Crystal  System  Method  Remark  Result
bare Ru(0001) slab  tris(acetylacetonato)ruthenium adsorbed on a full inhibitor layer of acetic acid (bound by AcOH → C2H3O2* + ½ H2; 7.6 per nm²), less one molecule per cell,, 10 Pa gas pressure, 1.57 nm² cell  transition-state theory on rev-vdW-DF2//r2SCAN+rVV10  not checked against measurements; with estimated vibrations  log10 of the equilibrium fractional coverage by the intact molecule at 250 °C, ignoring reactions -7.6
amorphous HfO2 surface bearing 6.7 OH groups per nm²  trimethylindium adsorbed on a full inhibitor layer of butanethiol (bound by BuSH + OH* → C4H9S* + H2O; 3.3 per nm²), less one molecule per cell,, 10 Pa gas pressure, 1.19 nm² cell  transition-state theory on rev-vdW-DF2//r2SCAN+rVV10  not checked against measurements; one patch of a glass that a learned potential made; with estimated vibrations  log10 of the equilibrium fractional coverage by the intact molecule at 250 °C, ignoring reactions -6.4
amorphous SiO2 surface bearing 4.1 OH groups per nm²  trimethylgallium adsorbed on a full inhibitor layer of (dimethylamino)trimethylsilane (bound by SiMe3(NMe2) + H* → SiC3H9* + C2H7N; 2.8 per nm²), 10 Pa gas pressure, 1.45 nm² cell  transition-state theory on ωB97M-V//r2SCAN+rVV10  not checked against measurements; one patch of a glass that a learned potential made; the slab has a lower form; with estimated vibrations  log10 of the equilibrium fractional coverage by the intact molecule at 250 °C, ignoring reactions -6.9
TiN (100), bare  bis(ethylcyclopentadienyl)ruthenium adsorbed on a full inhibitor layer of phenylphosphonic acid (bound by PhPO3H2 → PC6H6O3* + ½ H2; 4.5 per nm²), less one molecule per cell,, 10 Pa gas pressure, 1.78 nm² cell  transition-state theory on rev-vdW-DF2//r2SCAN+rVV10  not checked against measurements; with estimated vibrations  log10 of the equilibrium fractional coverage by the intact molecule at 250 °C, ignoring reactions -9.3
a-MoO3 with 4.1 OH/nm² (Mo native oxide model)  MoO2Cl2 adsorbed on a full inhibitor layer of acetic acid (bound by AcOH + OH* → C2H3O2* + H2O; 4.1 per nm²), 10 Pa gas pressure, 1.46 nm² cell  transition-state theory on ωB97M-V//r2SCAN+rVV10  not checked against measurements; a structure isn't fully relaxed; one patch of a glass that a learned potential made; the reference layer relaxed to a lower form; with estimated vibrations  log10 of the equilibrium fractional coverage by the intact molecule at 400 °C, ignoring reactions -8.5
β-Si3N4(0001) with 6.0 OH and 6.0 NH per nm², carrying the product of Ru(chd)(CO)3 → Ru(chd)(CO)2* + CO  H2 adsorbed, 1.50 nm² cell, gas at 10 Pa  transition-state theory on HSE06-D3(BJ)//r2SCAN+rVV10  not checked against measurements; the reference surface relaxed to a lower form; the slab has a lower form  log10 of the equilibrium fractional coverage by the intact molecule at 250 °C, ignoring reactions -7.7
bare W(110) slab  MoCl5 adsorbed on a full inhibitor layer of acetone (bound by acetone → C3H5O* + ½ H2; 4.7 per nm²), less one molecule per cell,, 10 Pa gas pressure, 1.48 nm² cell  transition-state theory on optB88-vdW//r2SCAN+rVV10  not checked against measurements; the inhibitors move aside, over an unknown barrier; with estimated vibrations  log10 of the equilibrium fractional coverage by the intact molecule at 400 °C, ignoring reactions 0.0
bare Cu(111) slab  (tert-butylimido)tris(dimethylamido)tantalum adsorbed on a full inhibitor layer of butanethiol (bound by BuSH → C4H9S* + ½ H2; 6.1 per nm²), less one molecule per cell,, 10 Pa gas pressure, 1.48 nm² cell  transition-state theory on r2SCAN+rVV10  not checked against measurements; with estimated vibrations  log10 of the equilibrium fractional coverage by the intact molecule at 250 °C, ignoring reactions -10.4
bare a-Al2O3  tricarbonyl(trimethylenemethane)ruthenium adsorbed on a full inhibitor layer of (dimethylamino)trimethylsilane (bound by SiMe3(NMe2) → SiC4H12N* + CH3*; 0.9 per nm²), 10 Pa gas pressure, 1.11 nm² cell  transition-state theory on r2SCAN+rVV10  not checked against measurements; one patch of a glass that a learned potential made; with estimated vibrations  log10 of the equilibrium fractional coverage by the intact molecule at 250 °C, ignoring reactions -5.9
Mo(110) surface covered by half a monolayer of oxygen on triply coordinated sites in a (2×1) pattern  MoCl5 adsorbed on a full inhibitor layer of aniline (bound by aniline → C6H6N* + ½ H2; 3.9 per nm²), less one molecule per cell,, 10 Pa gas pressure, 1.82 nm² cell  transition-state theory on r2SCAN+rVV10  not checked against measurements; the adsorbed precursor is ionized, so this holds only at about one per cell; with estimated vibrations  log10 of the equilibrium fractional coverage by the intact molecule at 400 °C, ignoring reactions -3.6
clean (001) surface of C54-TiSi2  methoxo(methyl)bis(methylcyclopentadienyl)hafnium adsorbed, 10 Pa gas pressure, 1.57 nm² cell  transition-state theory on rev-vdW-DF2//r2SCAN+rVV10  not checked against measurements; a lower, reacted state exists; the slab has a lower form  log10 of the equilibrium fractional coverage by the intact molecule at 250 °C, ignoring reactions -1.8
wurtzite ZnO(0001) surface hydroxylated with 5.6 OH/nm² at bridging sites  tricarbonyl(trimethylenemethane)ruthenium adsorbed on a full inhibitor layer of (dimethylamino)trimethylsilane (bound by SiMe3(NMe2) + H* → SiC3H9* + C2H7N; 2.8 per nm²), less one molecule per cell,, 10 Pa gas pressure, 1.44 nm² cell  transition-state theory on rev-vdW-DF2//r2SCAN+rVV10  not checked against measurements; the polar slab has an unscreened field; with estimated vibrations  log10 of the equilibrium fractional coverage by the intact molecule at 250 °C, ignoring reactions -8.1